Calculated properties

With r2SCAN, we obtain for PtNi₃Al₄ (I4/mmm, tetragonal) a volume per atom of 12.5 Å³ per atom.
With PBEsol, we obtain for a slab cut parallel to the (112̄0) plane of FrCrSe₂ (~8 Å thick, indexed on the ordered crystal's axes, outermost Fr replaced by Na) a largest atomic spin magnetic moment of 3.033 Bohr magnetons.
Calculations on the (112̄0) CsSrBiBr₆ surface (P312, trigonal) (11.5 Å thick) with HISS yield an ionization potential (IP) of 7.65 eV.
With PBEsol, we obtain for the (010) PtPdTe₂Se₂ surface (P2₁/c, monoclinic) (13.0 Å thick) an E_surf of 0.45 J m-2.
Calculations on IrRh₂Co₄ (C2/m, monoclinic) with PBEsol yield an a-axis length of 8.506 angstrom, a lattice parameter b of 2.608 angstrom and a c lattice constant of 7.584 angstrom.
Calculations on the Al_{Ge} defect in Ti₂Ge (I4/mcm, tetragonal) (1/8 substitution) with HSE06 yield a substitutional energy of 1.14 eV.
Calculations on nickel trialuminide (NiAl₃) (Pmmm, orthorhombic) with AM05 yield a density of electronic states g(E) within roughly 0.4 eV on either side of the Fermi level of 0.398 states/eV per atom.
Calculations on a neutral F interstitial in CuInAl4O8 (F-43m) (28-atom cell) with LDA (remark: doubtful: the run may have ended in a false, metastable or unconverged electronic or spin state) yield a calculated largest spacing between adjacent energy levels near the Fermi level of 0.969 eV and a calculated highest occupied to lowest unoccupied eigenvalue gap of 0.000 eV.
Calculations on Ca₂MnI₆ (P3̄1m, trigonal) with rVV10 (remark: doubtful) yield an electron band mass of 2.45 mₑ.
Calculations on A15 V₃Pd (Pm3̄n, cubic) with PBEsol yield a density of electronic states g(E) within roughly 0.4 eV on either side of the Fermi level of 1.337 states/eV per atom.
With HSE06, we obtain for the Zn_{Al} defect in In₅AlAs₆ (C2, monoclinic) (1/4 substitution) a calculated largest spacing between adjacent energy levels near the Fermi level of 0.667 eV and a calculated highest occupied to lowest unoccupied eigenvalue gap of 0.000 eV.
Calculations on a neutral Ni interstitial in NiNb2S6 (C2/m) (27-atom cell) with r²SCAN+rVV10 yield a density of electronic states g(E) within roughly 0.4 eV on either side of the Fermi level of 0.214 states/eV per atom, a spin polarization ratio near the Fermi energy of -13.00 %, a net spin magnetisation per cell of 1.205 Bohr magnetons and a largest atomic spin magnetic moment of 1.123 Bohr magnetons.
With LDA, we obtain for Ca₃IrO₆ (R3̄, rhombohedral) (remark: doubtful: it includes the strain energy of another functional's geometry) an E_f of -2.49 eV/atom.
With PBEsol, we obtain for Y₂VAsO₈ (I4̄m2, tetragonal) a GH of 54.10 GPa, a polycrystalline Young's modulus (Hill) of 143.4 GPa, an elastic modulus C11 of 244.0 GPa, an elastic modulus C12 of 45.93 GPa, an elastic modulus C13 of 89.60 GPa and an elastic modulus C33 of 319.7 GPa.
With r2SCAN, we obtain for CdHgZn₂Se₄ (P1, triclinic) an a-axis length of 4.166 angstrom, a lattice parameter b of 7.203 angstrom and a c lattice constant of 7.291 angstrom.
With HSE06, we obtain for the (101) Zr₄CoPt surface (P4/mcc, tetragonal) (8.3 Å thick) an electron work function of 3.56 eV.
Calculations on In substituting for Pb (site 1 of 3) in SrPb3Ti4O12 (Amm2) (1 in 6) with HSE06 (remark: doubtful: it includes the strain energy of another functional's geometry) yield a substitutional energy of 0.85 eV.
Calculations on the (10-10) surface of Zr6Al2P (P-62m) (6.5 Å film) with LDA yield a calculated band gap of 0.00 eV.
With PBEsol, we obtain for KNa2Au3As2 (R-3m) a GH of 15.46 GPa, a polycrystalline Young's modulus (Hill) of 40.40 GPa, an elastic modulus C11 of 54.42 GPa, an elastic modulus C12 of 25.68 GPa, an elastic modulus C13 of 22.86 GPa and an elastic modulus C33 of 61.67 GPa.
With PBEsol, we obtain for the (110) xenotime holmium phosphate surface (7.3 Å thick) an ionization potential (IP) of 6.49 eV.
Calculations on scheelite-type strontium tungstate with PBEsol yield a volume per atom of 14.4 Å³ per atom.
Calculations on Ta₄W₅ (P3̄m1, trigonal) with r²SCAN+SOC yield a density of electronic states g(E) within roughly 0.2 eV on either side of the Fermi level of 0.644 states/eV per atom.
Calculations on the V_{Ca} (q = 0) defect in Ra₂CaPtO₆ (Fm3̄m, cubic) (40-atom supercell, referenced to the pure elements) with HSE06 (remark: doubtful: it includes the strain energy of another functional's geometry) yield a formation energy E_f of 8.53 eV.
With r2SCAN, we obtain for the Mg_{Fe} defect (site 1 of 3) in FeGa (R3̄m, rhombohedral) (1/13 substitution) a substitutional energy of 1.55 eV.